First-principles data

Q: What does DFT-PBEsol give for SrAl2H2 (P-3m1)?
A: The electron-phonon resistivity at 300 K is 25.7 μΩ·cm.

Q: What does DFT-PBEsol give for BaPd2Ge2 (I4/mmm)?
A: The volume is 21.2 Å3/atom.

Task: estimate the DFT-PBEsol result for SrCu2 (I4_1/amd).
Answer: electron-phonon-coupling-weighted log-average phonon energy 11.9 meV and twice the first moment of the Eliashberg function α²F(ω) 40 meV²

Task: estimate the r2SCAN+rVV10 result for V3Ru3Si2 (R32).
Answer: magnetic moment per atom 0.00 μ_B/atom

Task: estimate the r2SCAN+rVV10 result for NaLiNb2O6 (R3).
Answer: pressure coefficient of the mean refractive index 5.63 10⁻³ per GPa, largest stress-optical coefficient 29.1 per TPa, maximum acousto-optic figure of merit M2 for longitudinal waves 6.48 10⁻¹⁵ s³/kg and maximum Brillouin figure of merit n⁷p²/(ρv) 599.3 10⁻⁹ m² s/kg

Q: What does DFT-PBEsol give for ScAlB4 (P6/mmm) (wavelength: 555, thickness: 10)?
A: The colour coordinate a* is -3, the CIE 1976 colour parameter b* is -12, the CIELAB chroma is 12, the solar absorptivity of a planar surface is 49 %, the visible light transmission (VLT) at 10 nm film thickness is 54 % and the width of the hyperbolic energy window is 0.00 eV.

Task: estimate the DFT-r2SCAN result for HgCd2PoSe2 (Imm2).
Answer: mass density 6.86 g/cc, energy above the convex hull of competing phases 56 meV/atom, cohesive energy of the solid 2.11 eV/atom and density of states at the Fermi level 0.01 per eV per atom

Q: What does r2SCAN+D4 give for LuCdCI (P-3m1)?
A: The formation energy per atom is -0.43 eV/atom.

Task: estimate the r2SCAN+rVV10 result for Mg3(BO3)2 (R-3c).
Answer: mass density 3.15 g/cc, energy above the convex hull of competing phases 171 meV/atom and cohesive energy of the solid 5.95 eV/atom
In the lab, Mg3(BO3)2 (kotoite, Pnnm) shows a density of 3.04 g/cm³ (given as specific gravity).

Task: estimate the DFT-r2SCAN result for RbH (Cmcm).
Answer: CBM effective mass 0.47 m_0

Q: What does DFT-r2SCAN give for LiMgPdSi (F-43m)?
A: The formation energy per atom is -0.45 eV/atom.

Q: What does DFT-r2SCAN give for Li5S2Cl (R3m)?
A: The formation energy per atom is -1.61 eV/atom.

Task: estimate the DD-r2SCANH with spin-orbit coupling result for RbAu(IO3)4 (C2).
Answer: excess of the smallest direct bandgap over the fundamental bandgap at the DD-r2SCANH level 0.04 eV

Task: estimate the DFT-r2SCAN result for Nb2O5 (I-4).
Answer: magnetic moment per atom 0.00 μ_B/atom

Task: estimate the DFT-r2SCAN result for V3IrB4 (P-6m2).
Answer: magnetic moment per atom 0.00 μ_B/atom

Q: What does a learned potential, on a structure that the potential relaxed and DFT didn't give for Ho3Mg2P4 (R-3m)?
A: The MLIP-relaxed volume (no DFT relaxation) is 20.86 Å3/atom, the ΔEf with both energy and relaxation from an ML potential instead of DFT is -1.418 eV/atom and the MLP-predicted formation energy with respect to competing phases for a structure relaxed by the MLP only, without DFT is 8 meV/atom.

Task: estimate the DFT-HSE06 result for ZrPI (Pmmn).
Answer: theoretical electronic band gap 0.45 eV

Q: What does anisotropic Eliashberg theory in PBEsol give for LuCuSn (P6_3mc)?
A: The Tc (aniso. Eliashberg) is 0.0 K.

Q: What does r2SCAN+rVV10 give for ThTiO4 (I4_1/a)?
A: The magnetic moment per atom is 0.00 μ_B/atom.

Q: What does isotropic Eliashberg theory in PBEsol give for Li2PdIn (F-43m)?
A: The superconducting transition temperature from isotropic Eliashberg theory is 0.1 K.

Q: What does DFT-r2SCAN give for Na3LuSb2F12 (P3)?
A: The magnetic moment per atom is 0.00 μ_B/atom.

Q: What does DFT-r2SCAN give for Cs2LaCuBr6 (Fm-3m)?
A: The mass density is 4.47 g/cc and the cohesive energy of the solid is 3.51 eV/atom.

Q: What does DFT-r2SCAN give for Ga3AsS3 (Pmn2_1)?
A: The formation energy per atom is -0.69 eV/atom.

Task: estimate the r2SCAN+D4 result for HfGeTe4 (Cmc2_1).
Answer: mass density 7.00 g/cc and energy above the convex hull of competing phases -13 meV/atom
When it is measured, the density is 7.35 g/cm³ (orthorhombic, 113 K, X-ray density).

Q: What does DFT-r2SCAN give for Li2PdAu (I-4m2)?
A: The volume is 14.7 Å3/atom.

Q: What does DFT-r2SCAN give for Pt2O3F2 (C2/m)?
A: The mass density is 9.76 g/cc, the energy above the convex hull of competing phases is 36 meV/atom and the cohesive energy of the solid is 3.97 eV/atom.

Task: estimate the r2SCAN, from the Fermi surface result for Sc3Zr2Si3 (P6_3/mcm).
Answer: mean intraband plasma frequency 2.78 eV

Task: estimate the DFT-r2SCAN result for double half-Heusler Ti2FeNiSb2.
Answer: volume 16.9 Å3/atom

Task: estimate the r2SCAN+rVV10 result for NaSn2(AsO4)3 (R-3).
Answer: mass density 4.45 g/cc, energy above the convex hull of competing phases 0 meV/atom and cohesive energy of the solid 4.49 eV/atom

Task: estimate the DFT-r2SCAN result for Os2HfAl (Fm-3m).
Answer: mass density 15.81 g/cc, energy above the convex hull of competing phases 65 meV/atom, cohesive energy of the solid 7.11 eV/atom and density of states at the Fermi level 0.80 per eV per atom

Q: What does r2SCAN+rVV10 give for Rb4PdBr2 (I-42d)?
A: The magnetic moment per atom is 0.00 μ_B/atom.

Task: estimate the a calculation of effective masses (r2SCAN on HSE06+D3's structure, without spin-orbit coupling) result for LaTeCl (P4/nmm).
Answer: mean hole effective mass mh* 0.91 m_0, conduction-band density of states effective mass 0.45 m_0, electron effective mass in the lightest direction 0.34 m_0, heaviest principal electron mass 0.84 m_0, energy separation to the next conduction band at the CBM 1.28 eV and hole DOS mass 1.11 m_0